Calculated properties

SrGa2Sb2 [R-3m, rhombohedral], (10-14) surface, terminated by Ga over SrSb2 by r2SCAN+rVV10 → surface relaxation Δz of the outer Ga atoms (relative to the slab center, outward positive) -1.30 Å
o-hafnium oxide [Pca21, orthorhombic], complex of a silicon substitutional on hafnium and a tantalum substitutional on hafnium by HSE06 (remark: some electrons of Si_Hf–Ta_Hf(-4) may be the host's own; the host may rearrange around Si_Hf–Ta_Hf(-4)) → trap level Et − Ev (2-/4-) 5.44 eV, trap depth Ec − Et (2-/4-) 0.65 eV
Nb2O5 [P212121], neutral O vacancy, site 4a at 0.14 0.61 0.39, O-rich by r2SCAN → unrelaxed formation energy E_f 5.45 eV, change in total magnetic moment 0.0 μ_B
sulvanite-type copper tantalum telluride, tellurium vacancy, in the growth that favours it most by r2SCAN+rVV10 with HSE06 band edges → defect formation enthalpy with the Fermi energy at midgap 3.26 eV